Simulation summary

H3PO4-facilitated splitting of the Si–N linkage of Si(NH2)3-NHSiH3 (a molecular model of silicon nitride) by water in aqueous media, 3 additional explicit H₂O, etchant at 1 mol L⁻¹, associative reaction path | ωB97M-V/C-PCM//B3LYP-D4 (remark: this method missed its lab check) | Gibbs energy of the fifth transition state relative to the separated reactants (H transfer, 25 °C): -7.4 kJ/mol | Gibbs energy of the fifth intermediate relative to the separated reactants (adduct, 25 °C): -28.9 kJ/mol | Gibbs energy of the sixth transition state relative to the separated reactants (Si-N breaks, 25 °C): -7.4 kJ/mol | Gibbs energy of the product complex relative to the separated reactants (25 °C): -101.6 kJ/mol
the aqueous cleavage of the Si-N bond of Si(NH2)3-NH2 (a cluster model of silicon nitride) by HF with acetic acid, 3 further explicit waters, etchant at 1 mol/L, its parts already together, associative path | r²SCAN-D4/SMD//B3LYP-D4 (remark: this method missed its lab check) | Gibbs energy of the fifth transition state relative to the separated reactants (H transfer, 25 °C): -66.2 kJ/mol | Gibbs energy of the fifth intermediate relative to the separated reactants (adduct, 25 °C): -118.6 kJ/mol | Gibbs energy of the sixth transition state relative to the separated reactants (Si-N breaks, 25 °C): -79.7 kJ/mol | Gibbs energy of the product complex relative to the separated reactants (25 °C): -135.2 kJ/mol
aqueous oxidation of the Si-P bond of SiH2(OH)-PH2 (a cluster model of phosphorus-doped silicon) by peracetic acid, stepwise oxidation mechanism, 3 additional explicit waters, etchant concentration 1 mol/L | LC-ωPBE-D3(BJ)/SMD//B3LYP-D4 (remark: this method missed its lab check; in ωB97M-V/SMD it lies below a neighboring minimum, so is no barrier from that side) | Gibbs energy of the fifth transition state relative to the separated reactants (Si-P breaks and 2 H transfers, 25 °C): -317.5 kJ/mol
Si–Si oxidation reaction between the HO2⁻ anion and the SiF3–SiH3 molecular cluster model of silicon in water, stepwise oxidation mechanism, 3 additional explicit waters, etchant concentration 1 mol/L | DLPNO-CCSD(T)/CBS//B3LYP-D4 plus ωB97M-V/SMD solvation (remark: this method missed its lab check) | Gibbs energy of the fifth transition state relative to the separated reactants (Si-O forms, Si-Si breaks, O-O breaks and H transfer, 25 °C): -24.9 kJ/mol | Gibbs energy of the product complex relative to the separated reactants (25 °C): -613.7 kJ/mol